r2SCAN with HSE06 band edges run on CoGa3 on β-Ga2O3(100) (remark: this method failed its lab check) finished: barrier height Φ_Bn = 0.86 eV, barrier height Φ_Bp = 3.33 eV
r2SCAN+rVV10 with HSE06 band edges run on Ti(0001)/1L-α-In2Se3 (octahedral In down) (remark: the sheet didn't stay whole; this method failed a lab check: a barrier's change between two contacts, against spectra) finished: barrier height Φ_Bn = 0.597 eV, barrier height Φ_Bp = 0.941 eV
r2SCAN with HSE06 band edges run on V3Si on Si(111), with Ag segregation (remark: this method failed its lab check) finished: barrier height Φ_Bn = 0.33 eV, barrier height Φ_Bp = 0.79 eV
r2SCAN+rVV10 with HSE06 band edges run on Ba3SnO(100)/RuS2(100) contact (remark: this method failed a lab check: a barrier's change between two metals on one substrate) finished: barrier height Φ_Bn = 0.13 eV, barrier height Φ_Bp = 1.62 eV
r2SCAN+rVV10 with HSE06 band edges run on MoN(10-10)/Ba2ZrO4(001) contact (remark: this method failed a lab check: a barrier's change between two metals on one substrate) finished: barrier height Φ_Bn = 0.83 eV, barrier height Φ_Bp = 3.78 eV
r²SCAN run on Sn substituting for Ga at the Au(001)/β-Ga2O3(100) interface, 2.83×10¹⁴/cm² (remark: a lone dopant may differ; an idealized interface; this method failed its lab check on Si and Ge) finished: n-type Schottky barrier height = 0.57 eV, hole barrier height = 2.46 eV
r2SCAN+rVV10 with HSE06 band edges run on tetragonal YSi2(001)/InGaSb2(001) [zincblende (100)] contact (remark: this method failed a lab check: a barrier's change between two metals on one substrate) finished: barrier height Φ_Bn = 0.07 eV, barrier height Φ_Bp = 0.05 eV
r2SCAN+rVV10 with HSE06 band edges run on TiAl(101)/ScAlO3(100) contact (remark: this method failed a lab check: a barrier's change between two metals on one substrate) finished: barrier height Φ_Bn = 1.96 eV, barrier height Φ_Bp = 4.58 eV
r2SCAN with HSE06 band edges run on Sc on AlSb(001) (remark: this method failed a lab check: a barrier's change between two contacts on one III–V crystal; this method failed a lab check: a barrier's change between two nitrides or other such compounds on Si or Ge) finished: barrier height Φ_Bn = 0.55 eV, barrier height Φ_Bp = 1.02 eV
r2SCAN+rVV10 with HSE06 band edges run on Re(0001) on SnO2(110) (rutile structure) finished: barrier height Φ_Bn = -0.14 eV
r2SCAN with HSE06 band edges run on NiAs2 on β-Ga2O3(010) (remark: this method failed its lab check) finished: barrier height Φ_Bn = 1.13 eV, barrier height Φ_Bp = 3.06 eV
r2SCAN+rVV10 with HSE06 band edges run on P-62m Pd2Si(10-10) on P43212 Y2Ge2O7(100) (remark: this method failed a lab check: a barrier's change between two metals on one substrate) finished: barrier height Φ_Bn = 1.87 eV, barrier height Φ_Bp = 3.96 eV
r2SCAN with HSE06 band edges run on TiNi2Ga on GaSb(100) (remark: this method failed its lab check) finished: barrier height Φ_Bn = 0.38 eV, barrier height Φ_Bp = 0.16 eV
r2SCAN with HSE06 band edges run on Zr5Ge3 on AlN(000-1) (remark: this method failed its lab check) finished: barrier height Φ_Bn = 2.49 eV, barrier height Φ_Bp = 3.12 eV
r2SCAN with HSE06 band edges run on Mg on Ge(110) finished: barrier height Φ_Bn = 0.58 eV, barrier height Φ_Bp = 0.08 eV
r2SCAN with hybrid band edges run on amorphous Ta0.8Hf0.2O2.06N0.23 on 4H-SiC (remark: a learned potential made the glass; this method failed a lab check: barrier for electrons) finished: electron barrier height = 0.329 eV